Computed values

| compound | system | theory | remark | net per-cycle Ru growth at 400 °C [atoms/nm²] |
|---|---|---|---|---|
| thermal ALD of Ru on Ru(0001) from Ru(tmm)(CO)3, then O2, then CH3OH | doses: 10 Pa for 2 s then 100 Pa for 10 s then 100 Pa for 10 s, with 5 s purges, tmm: trimethylenemethane | a mean-field microkinetic model on optB88-vdW//rev-vdW-DF2 (worse than guessing on published processes) | this model missed its lab check; the model has no sink for the precursor's carbon, so any that stays limits growth; unlimited, CVD-like growth from an endless supply of gas, with solid C favoured; the precursor alone deposits more if its residues can form a compound | 2.9 |